Computed values

1. Zn2PCl (space group I-42d): r2SCAN+rVV10 ρ_calc 3.81 g/cm³, energy above the lowest-energy combination of other phases 23 meV atom⁻¹, cohesive energy 2.73 eV atom⁻¹
2. Co3LuO6 (space group C2/m): DFT-r2SCAN ρ_calc 7.10 g/cm³, energy above the lowest-energy combination of other phases 14 meV atom⁻¹, cohesive energy 5.50 eV atom⁻¹
3. Nb5B8Cl2 (space group P-3m1): r2SCAN+rVV10 ρ_calc 6.15 g/cm³, cohesive energy 6.69 eV atom⁻¹, density of states at the Fermi energy 0.32 per eV per atom
4. K2SiO3 (space group Cmcm): r2SCAN+rVV10 ρ_calc 2.63 g/cm³, cohesive energy 5.09 eV atom⁻¹; vs measured: K2SiO3 (phase not stated): density = 2.27 g/cm³
5. Cs2BiCuBr6 (space group Fm-3m): DFT-r2SCAN ρ_calc 5.01 g/cm³, energy above the lowest-energy combination of other phases 19 meV atom⁻¹, cohesive energy 2.82 eV atom⁻¹
6. CdPb2TeO6 (space group R-3): DFT-r2SCAN ρ_calc 8.83 g/cm³, cohesive energy 3.87 eV atom⁻¹; vs measured: CdPb2TeO6 (monoclinic): density = 8.932 g/cm³ (calculated from X-ray cell)
7. PaNaXe2Br6 (space group Fm-3m): r2SCAN+rVV10 ρ_calc 4.46 g/cm³, cohesive energy 3.01 eV atom⁻¹
8. Pd2Yb (space group Fd-3m): DFT-r2SCAN ρ_calc 11.55 g/cm³, energy above the lowest-energy combination of other phases 0 meV atom⁻¹, cohesive energy 4.20 eV atom⁻¹, density of states at the Fermi energy 1.54 per eV per atom
9. Ta3TeSe5 (space group P3m1): r2SCAN+rVV10 ρ_calc 8.50 g/cm³, cohesive energy 5.40 eV atom⁻¹
10. InCdLiSe3 (space group Cm): r2SCAN+rVV10 ρ_calc 4.90 g/cm³, energy above the lowest-energy combination of other phases 9 meV atom⁻¹, cohesive energy 3.20 eV atom⁻¹
11. InGe4SeBr2 (space group P-3m1): r2SCAN+rVV10 ρ_calc 4.98 g/cm³, energy above the lowest-energy combination of other phases 74 meV atom⁻¹, cohesive energy 3.44 eV atom⁻¹
12. BeICl (space group C2/c): rev-vdW-DF2 ρ_calc 3.28 g/cm³
13. GdFe3B2 (space group P6/mmm): DFT-r2SCAN ρ_calc 8.26 g/cm³, cohesive energy 5.27 eV atom⁻¹, density of states at the Fermi energy 0.49 per eV per atom
14. ZnBr3Cl (space group C2/c): r2SCAN+rVV10 ρ_calc 3.69 g/cm³, energy above the lowest-energy combination of other phases 37 meV atom⁻¹, cohesive energy 2.16 eV atom⁻¹
15. Na2V3O6F5 (space group Cc): DFT-r2SCAN ρ_calc 3.34 g/cm³, energy above the lowest-energy combination of other phases 46 meV atom⁻¹, cohesive energy 5.09 eV atom⁻¹
16. SbF3 (space group C2221): r2SCAN+rVV10 ρ_calc 4.50 g/cm³, energy above the lowest-energy combination of other phases 23 meV atom⁻¹, cohesive energy 3.85 eV atom⁻¹; vs measured: SbF3 (Ama2): density = 4.38 g/cm³, cohesive energy = 3.66 eV per atom (heats of formation)
17. Bi3TlO4I2 (space group Amm2): DFT-r2SCAN ρ_calc 8.18 g/cm³, energy above the lowest-energy combination of other phases 34 meV atom⁻¹, cohesive energy 3.39 eV atom⁻¹
18. PtO2 (space group R-3m): r2SCAN+rVV10 ρ_calc 10.65 g/cm³, energy above the lowest-energy combination of other phases 77 meV atom⁻¹, cohesive energy 4.53 eV atom⁻¹; vs measured: PtO2 (phase not stated): density = 10200 kg/m³ (298 K)
19. Ti2HgSi2N5 (space group P-6m2): r2SCAN+rVV10 ρ_calc 6.02 g/cm³, cohesive energy 5.73 eV atom⁻¹, density of states at the Fermi energy 0.196 per eV per atom
20. In2HSe3Cl (space group Cm): r2SCAN+rVV10 ρ_calc 4.38 g/cm³, energy above the lowest-energy combination of other phases 83 meV atom⁻¹, cohesive energy 3.03 eV atom⁻¹
21. Cr2ZnHgO8 (space group P-1): r2SCAN+rVV10 ρ_calc 5.15 g/cm³, energy above the lowest-energy combination of other phases 41 meV atom⁻¹, cohesive energy 4.27 eV atom⁻¹
22. NbAgS2 (space group P63mc): r2SCAN+rVV10 ρ_calc 6.11 g/cm³, energy above the lowest-energy combination of other phases 20 meV atom⁻¹, cohesive energy 4.95 eV atom⁻¹
23. LaV2B6 (space group Immm): DFT-PBE ρ_calc 5.61 g/cm³, energy above the lowest-energy combination of other phases 42 meV atom⁻¹, cohesive energy 6.49 eV atom⁻¹, density of states at the Fermi energy 0.46 per eV per atom
24. AlZr2Hf (space group P4/mmm): DFT-PBE ρ_calc 7.73 g/cm³, energy above the lowest-energy combination of other phases 8 meV atom⁻¹, cohesive energy 5.83 eV atom⁻¹, density of states at the Fermi energy 0.74 per eV per atom